Calculated properties

Formula; System; Functional; Remark; Ga 1s binding energy shift without final-state effects, relative to the Ga average in the defect-free film [eV]; Initial-state contribution to the Ga 1s binding energy shift, referenced to the same atom with no defect present [eV]
In-Ga-O in the amorphous phase (In:Ga at. ratio 1:2); "Ga atom (bonded to 4 O; 3.20 Å from the defect) at an O vacancy holding one H (charge +1; as H on metal; the missing O was bonded to 3 Ga; nearest metals Ga at 1.9 Å, Ga at 2.3 Å, Ga at 2.7 Å, Ga at 2.9 Å and Ga at 2.9 Å)"; DFT (r2SCAN); "not checked against measurements; a learned potential made the glass; without the cell's charged background, about 0.2 eV higher per unit of positive charge; with the core hole its sign may differ"; -0.31; -0.12
amorphous oxide with a metal composition of In:Ga:Zn = 2:3:1; "Ga atom (bonded to 4 O; 3.49 Å from the defect) at an O vacancy (charge +2; the missing O was bonded to 1 In and 2 Ga; nearest metals Ga at 2.0 Å, In at 2.0 Å, Ga at 3.0 Å, Ga at 3.1 Å and Ga at 3.5 Å)"; DFT (r2SCAN); "not checked against measurements; a learned potential made the glass; without the cell's charged background, about 0.2 eV higher per unit of positive charge; with the core hole its sign may differ"; 0.17; -0.16